Calculated properties

CuSnF₆ in I4/m was studied in r²SCAN (remark: doubtful: it includes the strain energy of another functional's geometry), where its heat of formation equals -2.35 eV/atom.
TiNi₂Si₆ in P3̄m1 was studied in HSE (remark: doubtful: it includes the strain energy of another functional's geometry), where its heat of formation equals -0.33 eV/atom.
Within HSE, Al₄N₂AsSb in P4̄m2 (remark: doubtful: it includes the strain energy of another functional's geometry) is found to have a heat of formation of -0.50 eV/atom.
SrCa₄Mg in P4/mmm was studied in MACE-MPA-0 (machine-learned potential), where its heat of formation equals -0.02 eV/atom.
Mn₈Cr in I4/mmm was studied in PET-OMat-S (machine-learned potential), where its heat of formation equals 0.05 eV/atom.
Within HSE, RhCo3 in Imm2 (remark: doubtful: it includes the strain energy of another functional's geometry) is found to have a heat of formation of -0.01 eV/atom.
Within SevenNet-0 (machine-learned potential), MgSc₂N in P6₃/mmc is found to have a heat of formation of -1.05 eV/atom.
Within r²SCAN, GeSb₂S₄ in I4̄m2 is found to have a heat of formation of -0.16 eV/atom.